optB88-vdW//r2SCAN+rVV10 run on OH-terminated monoclinic HfO2(-111) (2.3 terminal and 2.3 bridging OH nm⁻²), reaction O-H* + HfCl4 → O-HfCl3* + HCl at a full inhibitor layer of (dimethylamino)trimethylsilane (bound by SiMe3(NMe2) + H* → SiC3H9* + C2H7N; 3.1 per nm²), less one molecule per cell,, 1.31 nm² supercell (remark: not checked against measurements; from a constrained structure, not a true saddle; the reference layer relaxed to a lower form) finished: ΔETS (vs. separated reactants) = -0.90 eV, activation energy Ea referenced to the adsorbed state = 1.33 eV, ETS(inhibited) − ETS(uninhibited), each at its best site = 1.27 eV
HSE06-D3(BJ)//r2SCAN+rVV10 run on a-SiO2 (4.1 OH/nm²), reaction O-H* + Mo(MeCp)(CO)2(NO) → O-Mo(CO)2(NO)* + MeCpH (Mo(MeCp)(CO)2(NO) = dicarbonyl(methylcyclopentadienyl)(nitrosyl)molybdenum) at a full inhibitor layer of acetic acid (bound by AcOH + OH* → C2H3O2* + H2O; 3.4 per nm²), less one molecule per cell,, 1.45 nm² supercell (remark: not checked against measurements; a higher saddle may lie on the way; an unconfirmed saddle; one patch of a glass that a learned potential made; the slab has a lower form) finished: ΔETS (vs. separated reactants) = 0.86 eV, activation energy Ea referenced to the adsorbed state = 1.64 eV, ETS(inhibited) − ETS(uninhibited), each at its best site = 0.32 eV
rev-vdW-DF2//r2SCAN+rVV10 run on clean Cu(111) surface, reaction RuCpEt(CO)2 → Ru(C5H5)Et(CO)* + CO* (RuCpEt(CO)2 = dicarbonyl(cyclopentadienyl)(ethyl)ruthenium) at a full inhibitor layer of butanethiol (bound by BuSH → C4H9S* + ½ H2; 6.1 per nm²), less one molecule per cell,, 1.48 nm² supercell (remark: not checked against measurements) finished: ΔETS (vs. separated reactants) = 2.72 eV, activation energy Ea referenced to the adsorbed state = 3.18 eV, ETS(inhibited) − ETS(uninhibited), each at its best site = 2.89 eV, final-state energy with products adsorbed, relative to reactants at infinite separation = 2.52 eV
rev-vdW-DF2//r2SCAN+rVV10 run on TiN (100), bare, reaction [C4H7O2]* + Ru(EtCp)2 → EtCp* + [C4H7O2]Ru(EtCp)* (Ru(EtCp)2 = bis(ethylcyclopentadienyl)ruthenium) at a full inhibitor layer of butanoic acid (bound by nPrCOOH → C4H7O2* + ½ H2; 5.6 per nm²), less one molecule per cell,, 1.78 nm² supercell (remark: not checked against measurements; a lower path may exist; from a constrained structure, not a true saddle) finished: ΔETS (vs. separated reactants) = 5.36 eV, activation energy Ea referenced to the adsorbed state = 5.99 eV